Computed values

crystal  system  functional  remark  log10[uptake rate on Ru(0001) / uptake rate on Si3N4] at 150 °C  log10[uptake rate on Ru(0001) / uptake rate on Si3N4] at 250 °C  log10[uptake rate on Ru(0001) / uptake rate on Si3N4] at 350 °C
bare Ru(0001) vs. amorphous Si3N4 (4.3 nm⁻² NH2, 4.3 nm⁻² NH)  initial uptake of bis(2,4-dimethylpentadienyl)ruthenium after the inhibitor aniline (100 Pa; a full layer wherever it stays), precursor pressure at the surface 10 Pa  transition-state theory on r2SCAN+rVV10 (no better than guessing on published processes)  this method missed its lab check on sticking probabilities; first steps on ideal surfaces, not a film's selectivity; one patch of a glass that a learned potential made; the slab has a lower form; this approach missed its lab check on selectivity; uptake on Ru(0001) may be too high  10.0  6.4  4.3